DFT results

According to rev-vdW-DF2, CH2CH adsorbed on Ir(111) precovered with 3.9 CH3C per nm² (1.03 nm² cell) has a net QTAIM charge on the adsorbate of -0.27 e, an adsorbate-induced work function change of -0.16 eV and a largest harmonic frequency of the adsorbed species of 2961 cm^-1.
At the HSE06 ΔSCF level, the mean line of the regular Ge atoms inside the Ge in a stack of nitrided GeO2 on Ge(001) (remark: one small model of the interface) shows a difference of the Ge 2p binding energy from that of gaseous GeH4 (the solid's counted from the valence band maximum of Ge, and the gas's from the vacuum level) of -7.54 eV.
At the PW6B95-D3(BJ)//ωB97X-D3(BJ) level, the reactant complex for gas-phase abstraction from ScCl3 by SiH3 to give ScCl2 and SiH3Cl (spin doublet) (remark: not checked against measurements) shows a H_rel (298 K, separated reactants as zero) of -52.0 kJ/mol.
At the r2SCAN meta-GGA level, polar orthorhombic (Pca21) ZrO2 with Sr on 3.12% of the cation sites and compensating vacancies on 1.56% of the O sites ((001) film at 0% biaxial strain, one quasi-random Zr31SrO63 cell, uniform polarization reversal with the polar and spacer layers swapping roles) (remark: not checked against measurements) shows a polarization switching barrier of 43.7 meV per formula unit, an E_reversed − E_initial (dopants fixed in place) of 19.8 meV per formula unit and a half the switched polarization along c of 46.8 μC/cm2.
According to HSE06 (partly with r2SCAN force constants) + T-matrix and Boltzmann transport, a substitutional Ta atom in diamond cubic silicon (space group No. 227) (charge state -1, 2 unpaired electrons, free-carrier scattering neglected) (remark: the same calculation in r2SCAN missed its lab check on dopants that give free carriers; leaves out scattering by the defect's spin or reorientation; rough, as it's largely extrapolated to long waves; from a small supercell, whose images affect the defect strongly) has a phonon thermal conductivity at 300 K and a defect density of 1 × 10²¹ cm⁻³ of 16.1 W/m-K.
According to optB88-vdW//rev-vdW-DF2, MoHF5 on Mo(110) (remark: the same calculation in rev-vdW-DF2 missed its lab check; some starts fell apart, so it may be short-lived) has an E_form (ref. Mo(s), HF(g), H2(g)) of -4.92 eV.
At the HSE06 ΔSCF on r2SCAN+rVV10 geometries level, a surface Zr atom (bonded to 6 O, and to O of the adsorbate; 1.6 Å below the adsorbate-free surface's top heavy atom) beside reacted MeSO3H (split into CH3O3S (on Zr) and H (on O)) on hydroxylated m-ZrO2(-111) at a bridging OH coverage of 4.5 nm⁻² (coverage = 0.75/nm2) (remark: its lab check passed, but had no case like this; other products may be lower; less sure for a transition metal in a compound) shows a Zr 3d5/2 core-level shift with respect to the substrate line of -0.25 eV.
According to HSE06 ΔSCF on r2SCAN+rVV10 geometries, a surface O atom (bonded to H and Al, and to Mo of the adsorbate; 0.5 Å below the adsorbate-free surface's top heavy atom) beside reacted Mo(NMe2)4 (turned into C8H25MoN4 (with H from the slab, on O)) on amorphous Al2O3 surface at a coverage of 7.2 OH per nm² (coverage = 0.90/nm2) (remark: its lab check passed, but had no case like this; one small patch, and a learned potential made the glass; the surface is metastable, as it has a lower form; other products may be lower) has an O 1s core-level binding energy (CLBE, from the surface's pre-adsorption vacuum level, aligned to one measured peak) of 536.86 eV and an O 1s core-level shift with respect to the substrate line of 0.87 eV.
At the r2SCAN+rVV10 level, zinc blende GaN co-doped with 16.7% Ca and 8.33% Ta on the cation sites (unstressed, disorder represented by a single Ga36Ca8Ta4N48 quasirandom cell) (remark: the same calculation in HSE06 missed its lab check) shows a computed energy gap (counting any defect levels) of 1.0 eV.
At the detailed balance with unit sticking on RPBE//rev-vdW-DF2 level, RuOF3 on Ru(0001) (remark: the same calculation in rev-vdW-DF2 missed its lab check on binding energies) shows a log10(k_des/s⁻¹) at 200 °C of -13.4, a log10(k_des/s⁻¹) at 300 °C of -7.8 and a log10(k_des/s⁻¹) at 400 °C of -3.9.
At the r2SCAN+rVV10 with HSE06 band edges level, interstitial Pt in α-GeTe (space group R3m) (with the pure elements as reservoirs) (remark: a lower state may be missing; not checked against measurements) shows a formation energy for E_F in the middle of the band gap of 0.71 eV and an energetically most favorable charge state, Fermi level halfway between VBM and CBM of 0.00 e.
At the dielectric-dependent range-separated hybrid r2SCAN level, a vacancy of P in free-standing monolayer phosphorene (remark: a charge is only barely stable) shows a ground-state charge for electron chemical potential at midgap of 0.00 e, a q_max (stable charge states) of 1 e and a most negative stable charge state of -1 e.
At the r2SCAN on r2SCAN+rVV10 geometries level, the reaction Si-CH3 + CH3OH → Si-OCH3 + CH4 of one molecule with one Si-CH3 bond in carbon-doped oxide (SiCOH) with two CH3 for every three Si (amorphous Si27C18O45H54 model) (3 typical bonds, averaged) (remark: the same calculation in r2SCAN+rVV10 missed its lab check on reaction energies; the glass is a bond-switching model) shows a reaction energy ΔE (from the isolated molecule and bare glass, byproduct released as gas, negative if favorable) of -1.20 eV.
According to ωB97M-V//r2SCAN+rVV10, the reaction O-AlMe(OiPr)* + NH3 → O-Al(NH2)(OiPr)* + CH4 (co-reactant's ligand exchange; following O-H* + AlMe2(OiPr) → O-AlMe(OiPr)* + CH4; the grafted Al is bonded to one O and one OH of the surface) on SiO2(101) surface (α-cristobalite) bearing 4.9 OH/nm² as single silanols (1.63 nm² supercell) (remark: not checked against measurements) has an E_ads of the unreacted molecule (negative = bound) of -0.79 eV, a reaction energy after desorption of the gaseous product, relative to the separated reactants of -0.65 eV, a reaction energy from separated reactants to separated products, best site found of -0.90 eV, a reaction energy excluding product desorption (separated reactants to adsorbed products) of -0.82 eV and a ΔE_des of the gaseous product of 0.17 eV.
At the rev-vdW-DF2 level, solid Ru(C4H6)(CO)3 (C4H6 has SMILES C=CC=C) (molecular crystal, space group Pnma, 4 formula units per primitive cell, hypothetical packing copied from the Fe analogue) (remark: this method missed its lab check on differences between like compounds; melting and decomposition are ignored; this method overstates metal-organics' vapor pressures, on average over tenfold; this functional's sublimation energies depend on the pseudopotentials) shows a vapour pressure at -50 °C expressed as log₁₀(p/Pa) of -1.0, a vapour pressure at 0 °C expressed as log₁₀(p/Pa) of 1.9, a vapour pressure at 25 °C expressed as log₁₀(p/Pa) of 3.0, a vapour pressure at 50 °C expressed as log₁₀(p/Pa) of 3.9 and a temperature at which the vapour pressure of the solid reaches 1 Torr of 277 K.
According to r2SCAN meta-GGA, antipolar orthorhombic (Pbca) HfO2 doped with 6.25 cat.% Ce (in-plane lattice fixed to the polar phase's (111) plane at +1% biaxial strain, most stable orientation of this phase, one Hf30Ce2O64 special quasirandom structure) (remark: not checked against measurements) has a computed energy gap (counting any defect levels) of 2.4 eV.
According to a collision-limit estimate on r2SCAN-D4//PBE0-D3(BJ), the gas-phase reaction YCp2(OEt) → YCp2 + OEt (remark: not checked against measurements) has a common logarithm of an upper bound on the high-pressure-limit rate constant in s⁻¹ at 200 °C of -31.0, a common logarithm of an upper bound on the high-pressure-limit rate constant in s⁻¹ at 300 °C of -22.1 and a common logarithm of an upper bound on the high-pressure-limit rate constant in s⁻¹ at 400 °C of -15.9.
According to ωB97X-D3(BJ), gaseous MoCl3I (name: trichloroiodomolybdenum) has a Mo–Cl distance (center to ligand) of 2.220 angstrom, a distance between the molybdenum and iodine atoms of 2.541 angstrom, an angle between two Mo–Cl bonds of 112 degrees and an angle subtended at Mo by Cl and I of 107 degrees.
At the r2SCAN meta-GGA level, a Zn atom (bonded to 4 O; 2.81 Å from the defect) at an O vacancy (charge +2; the missing O was bonded to 3 In and 1 Zn; nearest metals In at 2.0 Å, In at 2.2 Å, In at 2.6 Å, Zn at 2.8 Å and Zn at 2.9 Å) in amorphous ternary oxide containing indium and zinc in a mole ratio of 1 to 3 (remark: not checked against measurements; a learned potential made the glass; includes a lasting rearrangement of the glass; without the cell's charged background, about 0.2 eV higher per unit of positive charge; with the core hole its sign may differ) shows an initial-state Zn 1s core-level binding energy shift relative to the Zn average in the defect-free film of 0.06 eV and an initial-state Zn 1s core-level binding energy shift relative to the same atom in the defect-free structure of -0.40 eV.
At the harmonic transition-state theory on rev-vdW-DF2 level, the dissociation of adsorbed CH3C(C)NCHC into adsorbed CH2C(C)NCHC and H on Ni(111) (remark: this method missed its lab check on barriers) shows a decadic logarithm of the forward rate coefficient in s⁻¹ at 200 °C of 0.3, a decadic logarithm of the forward rate coefficient in s⁻¹ at 300 °C of 2.3, a decadic logarithm of the forward rate coefficient in s⁻¹ at 400 °C of 3.8 and a log10 of the site-normalized backward rate constant in s⁻¹ at unit coverages, 300 °C of 7.1.
According to transition-state theory on optB88-vdW//r2SCAN+rVV10, the reaction [C4H9S]* + MoO2Cl2 → Cl* + [C4H9S]MoO2Cl at a full inhibitor layer of butanethiol (bound by BuSH → C4H9S* + H*; 0.8 per nm²) on unpassivated a-HfO2 slab without adsorbates (1.19 nm² supercell, gas pressure 10 Pa) (remark: not checked against measurements; an unconfirmed saddle; in the adsorbed product the ligand only bridges to the surface; one patch of a glass that a learned potential made; with estimated vibrations) has a base-10 logarithm of the per-site net rate in s⁻¹ at 250 °C, assuming no competing reactions of 0.6, a base-10 logarithm of the per-site net rate in s⁻¹ at 400 °C, assuming no competing reactions of 3.5 and a base-10 logarithm of the per-site net rate in s⁻¹ at 550 °C, assuming no competing reactions of 3.9.
At the harmonic transition-state theory on rev-vdW-DF2 level, the elementary step *MoF → *Mo + *F on the Si-terminated (110) surface of Mo5Si3 (remark: this method missed its lab check on barriers) shows a decadic logarithm of the forward rate coefficient in s⁻¹ at 200 °C of -2.7, a decadic logarithm of the forward rate coefficient in s⁻¹ at 300 °C of -0.1, a decadic logarithm of the forward rate coefficient in s⁻¹ at 400 °C of 1.8 and a log10 of the site-normalized backward rate constant in s⁻¹ at unit coverages, 300 °C of 7.6.
At the r2SCAN+rVV10 level, a free-standing (101) film of 6 cation layers cut from tetragonal (P42/nmc) HfO2 (indexed on a 3.6 × 3.6 × 5.2 Å cell, 1×2 cell, bare, doped with 1 Si for Hf per 89 Å² cell, dopants in the outermost cation layer) (remark: not checked against measurements; the doped film is only metastable) shows a dissolution energy of SiO2 (α-cristobalite) with formation of monoclinic HfO2 of 0.512 eV per Si and a change in vacuum-level discontinuity on dopant incorporation (surface near the dopants minus remote surface) of 0.62 eV.
According to HSE06 hybrid DFT, O on N's site in wurtzite AlN (space group P63mc) (charge 0, spin 1/2, about Cs symmetry, nucleus: Al with 3 N at 1.86 to 1.87 Å and 1 O at 1.87 Å, 3.2 Å from the atom with the most spin) (remark: this charge is never the stable one) has a ²⁷Al quadrupolar coupling constant of 11.5 MHz, a quadrupolar asymmetry parameter η_Q of 0.15, a ∫(ρ↑ − ρ↓) dV over the atom's Voronoi cell of 0.010 electrons, a s-projected spin magnetization within the atom's PAW sphere of 0.002 electrons and a p-orbital spin population in the atom's PAW sphere of 0.003 electrons.
According to HSE06 on r2SCAN geometries, an In atom (bonded to 5 O; 3.64 Å from the defect) at interstitial H (charge -1; as H on metal; nearest metals Zn at 1.6 Å, Ga at 1.8 Å, In at 3.0 Å, Zn at 3.5 Å and In at 3.5 Å) in amorphous In-Ga-Zn oxide (In:Ga:Zn = 2:1:2) (remark: such values missed their lab check, which had only other elements; a learned potential made the glass; usually not the lowest form at this charge; includes a lasting rearrangement of the glass) has a nuclear quadrupole interaction constant C_Q(¹¹⁵In) of 303 MHz.
According to r2SCAN meta-GGA, an O atom (bonded to 2 In and 1 Ga; 2.37 Å from the defect) at interstitial H (charge -1; as a hydroxyl; nearest metals In at 2.4 Å, Ga at 2.5 Å, In at 2.5 Å, In at 2.7 Å and Ga at 3.0 Å) in amorphous ternary oxide containing indium and gallium in a mole ratio of 1 to 1 (remark: such values missed their lab check; a learned potential made the glass; metals trap two of the electrons, and in HSE06 such forms are almost never as stable as charge +1; includes a lasting rearrangement of the glass) has a NQCC C_Q for ¹⁷O of 5.59 MHz and a η_Q of 0.03.
According to harmonic transition-state theory on RPBE//rev-vdW-DF2, the reaction Ti(CH3)2Cp2* → Ti(cyclo[CCHCHCHCH])(CH3)2(Cp)* + H* on Si-terminated C49-TiSi2(021) (axes a < c < b) (remark: the barrier may be far too high, as the path may not begin at the reactant's lowest pose) has a decadic logarithm of the forward rate coefficient in s⁻¹ at 200 °C of -4.2, a decadic logarithm of the forward rate coefficient in s⁻¹ at 300 °C of -1.1, a decadic logarithm of the forward rate coefficient in s⁻¹ at 400 °C of 1.2, a log10 of the site-normalized backward rate constant in s⁻¹ at unit coverages, 300 °C of -0.2 and a base-10 logarithm of the reactive sticking coefficient at 300 °C of -19.8.
At the r2SCAN meta-GGA level, the V_Al–Cl complex in cubic IrAl (space group No. 221) (Cl coordinated by 8 Ir and 6 Al, vacancy formation energy included, Cl referenced to Cl2 gas and removed Al to elemental Al) (remark: not checked against measurements; the real crystal is probably full of vacancies, unlike this ideal one) shows a solution energy without ZPE correction of 5.93 eV and a ZPE-corrected solution energy of 5.95 eV.
According to dielectric-dependent range-separated hybrid r2SCAN, hydrogen adatom on a single layer of MoSi2N4 in vacuum, with no substrate (remark: such values missed their lab check) has an E(1+/1-) - E_VBM of 1.58 eV, an E_CBM - E(1+/1-) of 1.27 eV and an absolute (+1/-1) transition level (vacuum level = 0) of -4.44 eV.
According to r2SCAN meta-GGA, a freestanding (100) thin film (t = 1.14 nm) of cubic rhodium (space group No. 225) (6-atomic-layer slab, ordered F adsorption on the top side at a coverage of 6.9 × 10¹⁴ atoms/cm²) (remark: not checked against measurements) has an E_ads per F atom (vs. ½ F2, negative = exothermic, ZPE excluded) of -3.02 eV.
At the HSE06 hybrid DFT level, F on C's site next to a vacancy of Si in 4H-SiC (space group P63mc) (4H polytype, charge +2, spin 3/2, on the hexagonal site of Si and the quasi-cubic site of C, about Cs symmetry, nucleus: Si with 4 C at 1.84 to 1.89 Å, 1.84 Å from the atom with the most spin, mean of 4 alike) (remark: a state with opposed spins is lower; not HSE06's ground state; the isotropic part lacks core polarization) shows a ²⁹Si principal hyperfine coupling constant (smallest in magnitude) of 10.6 MHz, a ²⁹Si A-tensor principal component of second-largest magnitude of 11.0 MHz and a ²⁹Si HF tensor principal value A_ii (largest in magnitude) of 11.5 MHz.
According to PBE0-D3(BJ)//ωB97X-D3(BJ), the vapor-phase ligand metathesis of BCl3 with SiH2I2 giving BCl2I and SiH2ClI (remark: not checked against measurements) has an enthalpy change from reactants to products at 298 K of 16.6 kJ/mol.